First-principles data

Compound & Symmetry & Case & experiment & Theory & Result \\
\hline
ZrSn2S4Se2 & Cm & - & - & r²SCAN+D3(BJ) & lowest q = 0 optical phonon frequency ν_opt (minus sign if imaginary) 41.00 cm^-1 \\
MgCdGe2As4 & I-4 & ε = +2% along [100], all other strain components zero & - & PET-OMat-S (machine-learned potential) & lowest q = 0 optical phonon frequency ν_opt (minus sign if imaginary) 52.97 cm^-1 \\
BeCd2ZnS4 & R3m & uniaxial [11-20] strain of +1.2% & - & r²SCAN & lowest q = 0 optical phonon frequency ν_opt (minus sign if imaginary) 32.13 cm^-1; one-third of the trace of the high-frequency dielectric tensor 5.379; static refractive index n(0) averaged over directions 2.319 \\
VPd2Au & P4/mmm & - & - & PET-OMAD-S (machine-learned potential) & lowest q = 0 optical phonon frequency ν_opt (minus sign if imaginary) 77.14 cm^-1 \\
LiTlC & F-43m & - & - & WC & lowest q = 0 optical phonon frequency ν_opt (minus sign if imaginary) 317.9 cm^-1 \\
KHCl2 & R-3m & lattice fixed to that of TlHCl2 & - & GGA-PBEsol & lowest q = 0 optical phonon frequency ν_opt (minus sign if imaginary) 79.13 cm^-1; one-third of the trace of the high-frequency dielectric tensor 2.114; static refractive index n(0) averaged over directions 1.454; birefringence Δn (ne − no) 0.187 \\
KNaBa2Br6 & R3 & (0001) in-plane biaxial strain of +1.5%, no out-of-plane cell relaxation & - & GGA-PBEsol & lowest q = 0 optical phonon frequency ν_opt (minus sign if imaginary) 40.85 cm^-1; one-third of the trace of the high-frequency dielectric tensor 2.836; static refractive index n(0) averaged over directions 1.684; birefringence Δn (ne − no) -0.011 \\
TlAsF4 & C2 & - & - & r²SCAN & lowest q = 0 optical phonon frequency ν_opt (minus sign if imaginary) 44.79 cm^-1; one-third of the trace of the high-frequency dielectric tensor 2.626; static refractive index n(0) averaged over directions 1.620 \\
BaSrF2 & R-3m & (0001)-plane biaxial strain: -1.5% & - & r²SCAN & lowest q = 0 optical phonon frequency ν_opt (minus sign if imaginary) 75.06 cm^-1 \\
Ba2Zn4Al2SiGe & Amm2 & uniaxial [001] strain of -1.5% & - & PET-MAD-S 1.6 (machine-learned potential) & lowest q = 0 optical phonon frequency ν_opt (minus sign if imaginary) 38.19 cm^-1 \\
TiNiSi4 & R-3m & uniaxial [11-20] strain of -0.75% & - & PET-OMat-S (machine-learned potential) & lowest q = 0 optical phonon frequency ν_opt (minus sign if imaginary) 158.7 cm^-1 \\
t-zirconia & - & shear strain of +4.5% between the [100] and [001] directions & unstrained ZrO2 (tetragonal (Y-TZP), P42/nmc): thermal conductivity = 3 W/(m K) (ceramic, yttria-stabilised); unstrained ZrO2 (tetragonal, P42/nmc): thermal conductivity = 2.5 W/(m K) (ceramic, 293 K, Y2O3-stabilised (Y-TZP)) & r²SCAN & lowest q = 0 optical phonon frequency ν_opt (minus sign if imaginary) 109.8 cm^-1; lattice thermal conductivity at 300 K, averaged over x, y and z 5.508 W/(m·K); lattice thermal conductivity κ⊥ (normal to c) at 300 K 6.069 W/(m·K); lattice thermal conductivity κL along c at 300 K 4.385 W/(m·K); average lattice thermal conductivity of the isotopically pure crystal at 300 K 5.526 W/(m·K) \\